Simulation summary

compound	space group	system	method	calculated band gap [eV]	expt.
Ba$_2$SrTi$_3$O$_9$	P4mm	-2.4% biaxial strain in the (001) plane	HSE06	3.32	-
Na$_2$PtC$_2$	P$\bar{3}$m1	-	r²SCAN	0.46	-
K3Ag3Bi2	P-6m2	-	r²SCAN	0.00	-
GaAl$_5$Sb$_6$	P3m1	-	PBE+D3(BJ)	0.71	-
GaAl2Sb3	P3m1	at 4 GPa	GW (G₀W₀@PBE)	1.34	-
Sb$_2$Se$_3$	C2/m	-	r²SCANh	1.20	Sb2Se3 (Pnma): band gap 1.2 eV (300 K)
KRbFBr	Pmmm	at 2 GPa	HSE06@PBE	5.98	-
Sc$_2$GaAlN$_4$	P3m1	+0.8% biaxial strain in the (0001) plane	PBEsol	2.60	-
CaIn	Pm-3m	+2% uniaxial strain along [111], other dimensions held	r²SCAN	0.00	-
Cd2AlNbS6	R3	-	HSE06@PBE	2.12	-
NaSbF$_4$	R$\bar{3}$m	-	WC	3.65	-
Fe$_2$Ge	P6$_3$/mmc	-	LDA	0.00	-
rocksalt LuS	-	-1% biaxial strain in the (110) plane	AM05+SOC	0.00	-
AgInNF	R3m	-	PBE+D3(BJ)	0.00	-
HgZn$_2$SeTe$_2$	P3m1	at 2 GPa	revPBE	0.00	-
MgGa$_2$GeN$_4$	Pmm2	+1% biaxial strain in the (001) plane	HSE06@PBE	2.32	-
AlInGa4P4As2	Cm	+2% biaxial strain in the (100) plane, other dimensions held	HSE06	1.76	-
ordered Sc$_{0.5}$Ga$_{0.5}$N	P4/mmm	+1.6% uniaxial strain along [110], other dimensions held	HSE03	0.20	-
GeSc$_2$Te$_4$	Cmme	-	r²SCAN	0.24	-
Sn2SSe	Amm2	at 2 GPa	LDA	0.00	-
TiGeO$_4$	Cmmm	-	HSE06	2.89	-
Ga3PAs2	P3m1	-	HSE03	1.55	-
anti-K2NiF4-type Ba$_4$Sb$_2$O	-	-	HSE06@PBE	1.21	-
ordered Ta$_{0.5}$Nb$_{0.5}$N	P$\bar{6}$m2	+1.2% biaxial strain in the (10-10) plane	PBEsol	0.00	-
SnGeSi$_2$O$_8$	P3	at 4 GPa	r²SCAN	3.75	-
ordered HgSe$_{0.5}$Te$_{0.5}$	P$\bar{4}$m2	-	r²SCAN	0.00	-
ordered Sc$_{0.8}$Al$_{0.2}$N	R$\bar{3}$m	+2% biaxial strain in the (0001) plane	LDA	0.00	-
SnYSbTe4	-	sheet	revTPSS	0.63	-
Ba$_3$O$_2$S	I4/mmm	-	HSE06@PBE	3.12	-
3C-SiC	-	-0.5% biaxial strain in the (001) plane	HSE06@PBE	2.21	unstrained SiC (3C, F-43m): band gap 2.36 eV (298 K)
HfNCl	R-3m	+1% biaxial strain in the (0001) plane	r²SCANh	3.19	unstrained HfNCl (β, R-3m): band gap 3.5 eV (indirect, approximate)
HfSnS$_3$O	Cm	+3.6% uniaxial strain along [010], other dimensions held	HSE06@PBE	1.44	-